Calculated properties

## ZrSiC2 (P3m1)
AM05 results
wavenumber of the lowest-lying optical phonon at the Brillouin zone centre (negative if imaginary): 166.3 cm⁻¹